{"compound": "N6YZr5", "space_group": "C2/m", "system": "neutral interstitial H, supercell size: 36 atoms, reference: pure elements", "method": "PBEsol", "formation energy [eV]": 1.24}
{"compound": "BiPt2Sn(11-20) slab", "space_group": "P-6m2", "system": "film thickness 8.5 Å", "method": "PBEsol", "surface energy [J/m2]": 0.94}
{"compound": "CrIrO8Sc2", "space_group": "Cmmm", "system": "neutral missing O atom (next to 1 Cr and 2 Sc), 24-atom supercell", "method": "r²SCAN+SOC", "density of states within about 0.4 eV of the Fermi level [states/eV per atom]": 0.357, "net spin moment of the cell [μB]": 5.293, "largest spin moment on one atom [μB]": 1.970, "largest orbital moment on one atom, in size [μB]": 0.212}
{"compound": "AlAsGaInP2", "space_group": "C2", "method": "SOGGA", "hole mass (harmonic mean over directions) [m_e]": 0.204, "highest zone-centre vibration of the computed cell [cm⁻¹]": 407.9, "energy of mixing from InAl2P2As and InGa2P2As in the Imm2 structure [meV/atom]": 2.072}
{"compound": "CMn2Sc2Si2", "space_group": "I4/mmm", "method": "SOGGA11", "density of states within about 0.4 eV of the Fermi level [states/eV per atom]": 0.884, "spin polarisation near the Fermi level [%]": -1.70, "largest spin moment on one atom [μB]": 0.528}
{"compound": "HgSnYb(11-20) slab", "space_group": "P63mc", "system": "film thickness 9.6 Å", "method": "TM", "remark": "doubtful: the cells may differ in a second way, such as a distortion that only some of them made, so their differences needn't come from the stated change", "work function [eV]": 4.05}
{"compound": "AuCu2Sn3(11-20) slab", "space_group": "R-3", "system": "film thickness 7.3 Å", "method": "r2SCAN", "mean distance to the nearest neighbour [Å]": 2.586, "distance between the film's outermost nuclei [Å]": 5.743, "shortest distance between two atoms [Å]": 2.505}
{"compound": "O3ScY(10-11) slab", "space_group": "R-3", "system": "film thickness 13.6 Å", "method": "MACE-MPA-0+D3(BJ) (machine-learned potential)", "surface energy [J/m2]": 1.97}